At the MS-B86bl level, Ni$_2$AuSn [I4/mmm] shows a density of states within about 0.4 eV of the Fermi energy of 0.558 states/eV per atom. At the PBEsol+SOC level, Co$_2$HfV [P4/mmm] shows a density of states within about 0.4 eV of the Fermi energy of 1.069 states/eV per atom, a maximum site-projected spin moment of 1.116 Bohr magnetons and a max. abs. orbital moment on a single atom of 0.053 Bohr magnetons. At the PBEsol level, Ni$_9$InSb$_2$ [P-3m1] shows a density of states within about 0.4 eV of the Fermi energy of 0.665 states/eV per atom. At the optB88-vdW level, Hf3TiIn [Imm2] shows a density of states within about 0.4 eV of the Fermi energy of 1.171 states/eV per atom. At the optB88-vdW level, Nb$_2$MoS$_6$ [Cm] shows a density of states within about 0.4 eV of the Fermi energy of 0.393 states/eV per atom. According to SCAN+rVV10, ordered Ga$_{0.25}$Al$_{0.75}$As [P2/m] has a density of states within about 0.4 eV of the Fermi energy of 0.268 states/eV per atom. According to r2SCAN, Mn$_3$NiAs [P-4m2] has a density of states within about 0.4 eV of the Fermi energy of 0.499 states/eV per atom, an ω$_{max}$(Γ) of the simulation cell of 292.3 1/cm and a maximum site-projected spin moment of 3.983 Bohr magnetons. According to HSE06, L10 IrMn has a density of states within about 0.4 eV of the Fermi energy of 0.783 states/eV per atom and a maximum site-projected spin moment of 4.192 Bohr magnetons. At the AM05 level, Hf$_2$MoPt [P4/mmm] shows a density of states within about 0.4 eV of the Fermi energy of 0.634 states/eV per atom. At the WC level, Ti$_3$Nb$_3$W$_2$Al$_4$ [I4/mmm] shows a density of states within about 0.4 eV of the Fermi energy of 0.789 states/eV per atom. At the LDA level, BaMg$_3$La$_2$ [P4/mmm] shows a density of states within about 0.4 eV of the Fermi energy of 1.038 states/eV per atom. According to WC, Mg$_2$CdSc$_6$Hg$_3$ [Cmmm] (constrained to the Mg$_2$CdSc$_6$Zn$_3$ lattice) has a density of states within about 0.4 eV of the Fermi energy of 0.995 states/eV per atom. According to WC, Cr$_2$Ru [Fd-3m] has a density of states within about 0.4 eV of the Fermi energy of 0.806 states/eV per atom. According to LDA, Fe2NiB2 [P2/m] has a density of states within about 0.4 eV of the Fermi energy of 1.053 states/eV per atom, a spin polarization P close to the Fermi level of -34.86 % and a maximum site-projected spin moment of 1.322 Bohr magnetons. At the HSE06 level, L10 PtMn (under uniaxial strain of -1.6% in the [001] direction) (remark: doubtful: the run may have ended in a false, metastable or unconverged electronic or spin state) shows a density of states within about 0.4 eV of the Fermi energy of 0.231 states/eV per atom, an ω$_{max}$(Γ) of the simulation cell of 226.7 1/cm and a maximum site-projected spin moment of 4.406 Bohr magnetons. When unstrained PtMn (P4/mmm) is measured, the ordered moment is 4.3 μB (for Mn, atomically ordered). According to r2SCAN, HfMoZrCN2 [Cmcm] (at 8 GPa) has a density of states within about 0.4 eV of the Fermi energy of 0.517 states/eV per atom.